DFT results

crystal	space group	system	theory	remark	result
amorphous InGaZnO4 (cooled at 270 K/ps)	-	O atom (bonded to 1 In, 1 Ga and 1 Zn; 3.41 Å from the defect) at an O vacancy (charge 0; the missing O was bonded to 1 In, 1 Ga and 1 Zn; nearest metals Ga at 1.6 Å, In at 2.4 Å, Zn at 2.5 Å, Zn at 2.8 Å and In at 3.0 Å)	r2SCAN meta-GGA	not checked against measurements; a learned potential made the glass; it may ionize in a larger cell; with the core hole its sign may differ	O 1s BE shift (initial state only) vs. mean O BE of the defect-free film 0.20 eV; change in the atom's initial-state O 1s binding energy on introducing the defect 0.16 eV
gaseous ScMe3	-	name: trimethylscandium	PBE0-D3(BJ)//ωB97X-D3(BJ)	not checked against measurements	vertical ionization energy 8.58 eV; adiabatic ionisation energy 7.99 eV; electron affinity at the fixed neutral geometry 0.50 eV; electron affinity E(optimized neutral) − E(optimized anion) 0.68 eV; anion VDE 0.79 eV
Si(111), with one H on each top Si atom	-	etch step (*Si)SiH2(OH) + HF(g) → *SiH + SiH2F(OH)(g) (HF breaking the last Si-Si back bond), 1.15 nm² cell	transition-state theory on ωB97M-V//r²SCAN+rVV10	r2SCAN+rVV10 missed its lab check on barriers	log10(rate/s⁻¹) per free site, from the gas at 1 Torr and 25 °C -18.2; log10(rate/s⁻¹) per free site, from the gas at 1 Torr and 250 °C -9.4; log10(rate/s⁻¹) per free site, from the gas at 1 Torr and 600 °C -4.6; log10 of the surface reaction rate constant in s⁻¹ at 25 °C, from the adsorbed state -14.5; log10 of the surface reaction rate constant in s⁻¹ at 250 °C, from the adsorbed state -3.2; log10 of the surface reaction rate constant in s⁻¹ at 600 °C, from the adsorbed state 2.9
dissociation of CH2NC* into CH2* and CN* on Mo/N-terminated β-Mo2N(001)	-	-	rev-vdW-DF2	not checked against measurements; the program warned about an electronic state	reaction energy with each species adsorbed separately -0.35 eV
zinc-blende SiGe	F-43m	vacancy of Si next to interstitial H, an ordered alloy, charge -2, spin 1/2, about Cs symmetry, nucleus: Si with 4 Ge at 2.40 Å, 6.22 Å from the atom with the most spin, mean of 2 alike	DD-PBE0 on HSE06 geometries	-	integrated spin magnetization in the atom's Voronoi volume 0.009 electrons
V_N near the Si3N4/GaN interface on the polar faces of GaN	-	1.8 Å into the amorphous Si3N4 from interface 2, the N face, (000-1), of GaN against Si3N4, total charge +2, reaction: H in the N vacancy → the vacancy + H on a nearby anion	HSE06 + transition-state theory with a kT/h prefactor	one path at one site in one model; not checked against measurements	base-10 logarithm of the zero-point-corrected forward rate in s⁻¹ at 125 °C -25.5; base-10 logarithm of the zero-point-corrected forward rate in s⁻¹ at 400 °C -9.6; log10 of the reverse-reaction rate per second with zero-point vibrational energy correction, 125 °C -2.1; log10 of the reverse-reaction rate per second with zero-point vibrational energy correction, 400 °C 4.3
α-cristobalite SiO2(101) slab bearing 4.9 single silanols (≡Si-OH) per square nanometer of surface	-	band of the skeletal bend at N bonded to two C and Hf (mixed with the Hf-N stretch of N bonded to two C and Hf; rock of CH3 bonded to N; one mode per cell) at the reacting site after the step O-H* + HfCp(NMe2)3 → O-Hf(C5H5)(NMe2)2* + HNMe2, slab model with a cell area of 1.6 nm²	DFT (PBEsol)	such values missed their lab check in r2SCAN+rVV10; the product may have lower forms	ν̃_harm 462 cm-1
amorphous 1:4:1 indium-gallium-zinc oxide	-	Zn atom (neighbours O at 1.90, 1.92, 2.00 and 2.23 Å; H at 1.76 Å; nearest metal Zn at 2.82 Å; 1.76 Å from the defect) at interstitial H (charge 0; as H on metal; nearest metals Zn at 1.7 Å, Zn at 1.8 Å, Ga at 2.9 Å, Ga at 3.0 Å and In at 3.1 Å)	LAK on r²SCAN geometries	a learned potential made the glass; the structure isn't a minimum in HSE06; the isotropic part lacks core polarization; this form is never the stable one in HSE06	⁶⁷Zn Fermi contact coupling constant -46.5 MHz; principal ⁶⁷Zn hyperfine coupling constant of smallest magnitude -28.2 MHz; ⁶⁷Zn hyperfine coupling Ayy (intermediate-magnitude principal value) -49.6 MHz; ⁶⁷Zn hyperfine tensor eigenvalue of greatest magnitude -61.7 MHz
hydroxylated monoclinic ZrO2(-111) facet bearing 4.5 bridging OH groups per square nanometer	-	reaction O-H* + HfCl4 → O-HfCl3* + HCl at a full inhibitor layer of aniline (bound by aniline + OH* → C6H6N* + H2O; 2.3 per nm²), less one molecule per cell,, A = 1.33 nm², P = 10 Pa	transition-state theory on optB88-vdW//r²SCAN+rVV10	not checked against measurements; from a constrained structure, not a true saddle; the true top may be higher; with estimated vibrations	activation energy of the reaction from the adsorbed state, from the local Arrhenius slope at 250 °C 0.84 eV; log10 of the forward rate constant from the adsorbed state (s⁻¹) at 250 °C 5.1; log10 γ (γ = reaction probability per collision) at 250 °C 0.0
NbSi2(10-12) slab with one Br atom substituted at the Nb site 4.1 Å below its Si-terminated surface	-	Br shifts off the site during geometry optimization	rev-vdW-DF2	a host atom moved far off its site	height of Br relative to the top atomic plane of the clean surface -3.18 angstrom; off-centre displacement of the bromine atom 1.12 angstrom; shortest Br–Si distance 2.51 angstrom; shortest Br–Nb distance 2.71 angstrom; Bader charge of the bromine atom -0.58 e; greatest distance moved by a host atom 1.31 angstrom
hydroxylated α-Al2O3(0001), with 15.3 bridging OH per nm²	-	reaction O-H* + Hf(MeCp)2Me(OMe) → O-Hf(MeCp)2(OMe)* + CH4 (first ligand exchange), 1.37 nm² cell	RPBE//r²SCAN+rVV10	not checked against measurements	E_ads before reaction (negative = bound) 0.47 eV; energy of the separated products relative to the separated reactants 0.46 eV; energy of the separated products relative to the separated reactants, at the best site found 0.03 eV; reaction energy from separated reactants to adsorbed products, before desorption 0.56 eV; energy of desorption of the gaseous product -0.10 eV
aqueous Si-O scission with H2SO4 as the etching species (Si(OH)2F-OSi(OH)3 cluster for SiO2)	-	3 additional explicit water molecules, 1 M preassociated etchant, associative pathway	ωB97M-V/SMD//B3LYP-D4	this method missed its lab check	ΔEel(separated reactants → reactant complex) -73.6 kJ/mol; E_elec rel. to isolated reactants (TS1, Si-O formation/H transfer) -34.9 kJ/mol; electronic energy of the first intermediate (adduct) relative to the separated reactants -41.0 kJ/mol; relative electronic energy of TS2 (H transfer, separated reactants as zero) -8.8 kJ/mol; E_elec rel. to isolated reactants (2nd intermediate, adduct) -14.6 kJ/mol; electronic energy of the third transition state (Si–O bond breaking) with respect to the separated reactants -10.2 kJ/mol